Simulation summary

With r2SCAN, we obtain for the (0001) facet of scandium indium nitride Sc2In2N (space group R-3m) a r2SCAN molecular adsorption energy of CO2 of -0.06 eV.
Calculations on the (20-1) surface of K4Bi2S (space group C2/m) with r2SCAN yield a r2SCAN molecular adsorption energy of CO2 of -1.36 eV.
Calculations on the (110) facet of nickel bismuth sulfide Ni3Bi2S2 (space group I213) with r2SCAN yield a r2SCAN molecular adsorption energy of CO2 of -0.40 eV.
With r2SCAN, we obtain for the (100) facet of palladium boride Pd5B2 (space group C2/c) a r2SCAN molecular adsorption energy of CO2 of -0.25 eV.